Calculated properties

[B2GP-PLYP-D3(BJ)//ωB97X-D3(BJ)] gas-phase dissociation Ti(vinyl)(OMe)3 → Ti(OMe)3 + C2H3 (remark: not checked against measurements): bond dissociation energy at 0 K = 2.88 eV
[scalar-relativistic r2SCAN] free pair of neutral carbon and phosphorus atoms, pair potential normalized to the Coulomb repulsion of the bare nuclei, lowest electronic state obtained (remark: not checked against measurements): screening function (0.07 Å apart) = 0.628, screening function (0.1 Å apart) = 0.532, screening function (0.125 Å apart) = 0.468, screening function (0.15 Å apart) = 0.415, screening function (0.2 Å apart) = 0.337, screening function (0.25 Å apart) = 0.276
[DFT-PBEsol] wurtzite GaN with 2.08% of the anions replaced by As, σ = 0, Ga48N47As supercell, monodomain (remark: the same calculation in r2SCAN+rVV10 missed its lab check): piezoelectric constant d33 = 2.6 pm/V, piezoelectric constant d31 = -1.4 pm/V, piezoelectric constant d15 = -3.1 pm/V, piezoelectric constant d33,f of a clamped film (along c) = 1.91 pm/V
[transition-state theory on r2SCAN-D4//PBE0-D3(BJ)] gas-phase reaction GeMe3(NHEt) → GeHMe3 + HN=CHMe (remark: not checked against measurements): log10 of the high-pressure rate constant in s⁻¹ (200 °C) = -19.0, log10 of the high-pressure rate constant in s⁻¹ (300 °C) = -13.4, log10 of the high-pressure rate constant in s⁻¹ (400 °C) = -9.4